Formula, Space group, System, Functional, Remark, Result
MgHfN2, P3m1, -1.5% biaxial strain in the (11-20) plane, HSE06, doubtful, E_strained − E_unstrained 7.022 meV atom⁻¹
MnGa4, Im-3m, +4.5% shear strain between [110] and [001], HISS, not the ground state; doubtful, E_strained − E_unstrained 4.617 meV atom⁻¹; shearing stress (τ) 1.694 GPa
PtInSi, P4/nmm, -0.75% uniaxial strain along [110], MACE-MPA-0 (machine-learned potential), -, E_strained − E_unstrained 0.226 meV atom⁻¹; uniaxial stress σ (positive in tension) -0.502 GPa
RuIr3O8, Immm, -3% biaxial strain in the (100) plane, PET-MAD-S 1.6 (machine-learned potential), -, "E_strained − E_unstrained 27.89 meV atom⁻¹; average in-plane normal stress (+ tensile, − compressive) -15.08 GPa"
W2Fe6SiGe3, I4mm, -1.2% biaxial strain in the (001) plane, PET-OMAD-S (machine-learned potential), -, "E_strained − E_unstrained 4.037 meV atom⁻¹; average in-plane normal stress (+ tensile, − compressive) -4.636 GPa"
Zr4NO, I41md, "-3% uniaxial strain along [001], other dimensions held", r²SCAN, -, E_strained − E_unstrained 16.98 meV atom⁻¹; uniaxial stress σ (positive in tension) -11.47 GPa
Ti5Pd2NiSi8, Pm, "+2% biaxial strain in the (001) plane, other dimensions held", PET-OMat-S (machine-learned potential), -, "E_strained − E_unstrained 10.69 meV atom⁻¹; average in-plane normal stress (+ tensile, − compressive) 5.533 GPa"
NbGe, Immm, "+1.5% uniaxial strain along [100], other dimensions held", PET-MAD-S 1.6 (machine-learned potential), -, E_strained − E_unstrained 1.772 meV atom⁻¹; uniaxial stress σ (positive in tension) 2.140 GPa
Ag7Al3, C2/m, +1.5% shear strain between [001] and [010], r²SCAN, -, E_strained − E_unstrained 0.719 meV atom⁻¹; shearing stress (τ) 0.915 GPa
Sc4BiSe3, Pmmm, "+2.4% uniaxial strain along [010], other dimensions held", PET-OMat-S (machine-learned potential), -, E_strained − E_unstrained 5.822 meV atom⁻¹; uniaxial stress σ (positive in tension) 3.314 GPa
Ga2AlN3, P3m1, -2% biaxial strain in the (0001) plane, PBEsol, -, "E_strained − E_unstrained 13.35 meV atom⁻¹; average in-plane normal stress (+ tensile, − compressive) -9.437 GPa"
CdO, Fm-3m, +1.5% uniaxial strain along [001], LDA, -, E_strained − E_unstrained 1.248 meV atom⁻¹; uniaxial stress σ (positive in tension) 2.142 GPa
Cd3Zn2Se3Te2, Cm, "-2.25% uniaxial strain along [100], other dimensions held", Stillinger-Weber (force field), -, E_strained − E_unstrained 4.440 meV atom⁻¹; uniaxial stress σ (positive in tension) -2.308 GPa
MnTeS2, R-3m, +1% biaxial strain in the (0001) plane, LDA, -, "E_strained − E_unstrained 2.112 meV atom⁻¹; average in-plane normal stress (+ tensile, − compressive) 1.685 GPa"
Mg4La4N4SO3, Cm, +1.5% biaxial strain in the (001) plane, PBEsol, -, "E_strained − E_unstrained 2.000 meV atom⁻¹; average in-plane normal stress (+ tensile, − compressive) 1.277 GPa"
strontium metaniobate, P-31m, -1.6% biaxial strain in the (0001) plane, r²SCAN, -, "E_strained − E_unstrained 7.582 meV atom⁻¹; average in-plane normal stress (+ tensile, − compressive) -5.113 GPa"
CsInI3, R-3, +0.75% biaxial strain in the (0001) plane, PBEsol, -, "E_strained − E_unstrained 0.337 meV atom⁻¹; average in-plane normal stress (+ tensile, − compressive) 0.195 GPa"
Fe5Co6In, Immm, "+1.6% biaxial strain in the (001) plane, other dimensions held", MACE-MPA-0 (machine-learned potential), -, "E_strained − E_unstrained 8.560 meV atom⁻¹; average in-plane normal stress (+ tensile, − compressive) 6.702 GPa"
Sn5S2SeTe2, R-3m, +0.8% biaxial strain in the (0001) plane, r²SCAN, -, "E_strained − E_unstrained 0.870 meV atom⁻¹; average in-plane normal stress (+ tensile, − compressive) 0.632 GPa"
Mo2IrPt5, Amm2, -1% biaxial strain in the (001) plane, PET-OMat-S (machine-learned potential), -, "E_strained − E_unstrained 4.373 meV atom⁻¹; average in-plane normal stress (+ tensile, − compressive) -4.591 GPa"
In3AsS3, Cm, -0.75% biaxial strain in the (010) plane, r²SCAN, -, "E_strained − E_unstrained 0.735 meV atom⁻¹; average in-plane normal stress (+ tensile, − compressive) -0.507 GPa"
Cs3MoO3H3, R3, -1% uniaxial strain along [1-100], MACE-MPA-0 (machine-learned potential), -, E_strained − E_unstrained 0.236 meV atom⁻¹; uniaxial stress σ (positive in tension) -0.351 GPa
Ta4Pt5Pd, P4/mmm, "+4.5% uniaxial strain along [100], other dimensions held", PBEsol, doubtful, E_strained − E_unstrained 35.92 meV atom⁻¹
Ru3PtAl4, R-3m, "+1.5% biaxial strain in the (0001) plane, other dimensions held", PET-OMat-S (machine-learned potential), -, "E_strained − E_unstrained 8.545 meV atom⁻¹; average in-plane normal stress (+ tensile, − compressive) 6.448 GPa"
magnesium metasilicate, P21/c, +2% biaxial strain in the (100) plane, PBEsol, -, "E_strained − E_unstrained 4.290 meV atom⁻¹; average in-plane normal stress (+ tensile, − compressive) 3.076 GPa"
sodium monouranate, Pbam, +3% shear strain between [100] and [010], PET-OMat-S (machine-learned potential), -, E_strained − E_unstrained 1.058 meV atom⁻¹; shearing stress (τ) 0.781 GPa
platinum ditelluride, P-3m1, -2% biaxial strain in the (0001) plane, PET-OMat-S (machine-learned potential), -, "E_strained − E_unstrained 9.029 meV atom⁻¹; average in-plane normal stress (+ tensile, − compressive) -2.736 GPa"
IGZO, R3m, +1.5% biaxial strain in the (11-20) plane, r²SCAN, -, "E_strained − E_unstrained 4.035 meV atom⁻¹; average in-plane normal stress (+ tensile, − compressive) 3.845 GPa"
Ca4Bi2O, I4/mmm, +3% biaxial strain in the (100) plane, PET-OMat-S (machine-learned potential), -, "E_strained − E_unstrained 12.78 meV atom⁻¹; average in-plane normal stress (+ tensile, − compressive) 2.399 GPa"
ilmenite cadmium metastannate, R-3, -2.4% uniaxial strain along [1-100], r²SCAN, -, E_strained − E_unstrained 4.234 meV atom⁻¹; uniaxial stress σ (positive in tension) -4.298 GPa
Rh5Sn3, Cmmm, "-3.6% biaxial strain in the (001) plane, other dimensions held", r²SCAN, doubtful, E_strained − E_unstrained 63.27 meV atom⁻¹
triclinic CaGe2O5, -, -2.25% biaxial strain in the (001) plane, r²SCAN, -, "E_strained − E_unstrained 10.90 meV atom⁻¹; average in-plane normal stress (+ tensile, − compressive) -6.603 GPa"